At the r²SCAN level, Rh2Ir4In7Sn (space group Pm) shows a volume of 21 Å³ per atom.

At the LDA level, carbon disulphide (space group P4_2/mnm) (at 1.5 GPa) shows a volume of 20 Å³ per atom.